Relaxed structures from a DFT study of a free-standing 1.87 nm thick (110) film of OsSi (Pm-3m); 9 atomic layers

They can include metastable forms, forms that only their symmetry keeps from distorting, and reference structures, such as a clean host or a free molecule. Many lattices were held, and may come from another functional.

A film (9 Os and 9 Si atoms), relaxed in PBEsol:
18
Lattice="2.9396 0 0 0 4.1573 0 0 0 31.6" pbc="T T F"
Si 1.457 0.003 7.408
Os 2.925 2.082 7.583
Si 1.476 2.083 9.526
Os 0.052 0.004 9.61
Si 1.48 0.005 11.628
Os 2.926 2.083 11.65
Os 2.932 0.004 13.726
Si 1.468 2.083 13.707
Si 1.466 0.004 15.794
Os 0.014 2.083 15.793
Os 2.925 0.004 17.861
Si 1.461 2.082 17.88
Os 2.919 2.082 19.937
Si 1.461 0.004 19.961
Os 0.01 0.003 21.976
Si 1.454 2.081 22.06
Os 2.911 2.08 24.005
Si 1.443 0.001 24.177

A film (9 Os and 9 Si atoms), relaxed in PBEsol:
18
Lattice="2.9396 0 0 0 4.1573 0 0 0 31.6" pbc="T T F"
Si 1.47 0 7.407
Os 0 2.079 7.582
Si 1.47 2.079 9.526
Os 0 0 9.611
Si 1.47 0 11.627
Os 0 2.079 11.652
Os 0 0 13.73
Si 1.47 2.079 13.71
Si 1.47 0 15.8
Os 0 2.079 15.8
Os 0 0 17.87
Si 1.47 2.079 17.89
Os 0 2.079 19.948
Si 1.47 0 19.973
Os 0 0 21.989
Si 1.47 2.079 22.074
Os 0 2.079 24.018
Si 1.47 0 24.193

A film (9 Os and 9 Si atoms), relaxed in r2SCAN:
18
Lattice="2.9396 0 0 0 4.1573 0 0 0 31.6" pbc="T T F"
Si 1.47 0 7.424
Os 0 2.079 7.573
Si 1.47 2.079 9.52
Os 0 0 9.612
Si 1.47 0 11.633
Os 0 2.079 11.653
Os 0 0 13.732
Si 1.47 2.079 13.712
Si 1.47 0 15.8
Os 0 2.079 15.8
Os 0 0 17.868
Si 1.47 2.079 17.888
Os 0 2.079 19.947
Si 1.47 0 19.967
Os 0 0 21.988
Si 1.47 2.079 22.08
Os 0 2.079 24.027
Si 1.47 0 24.176
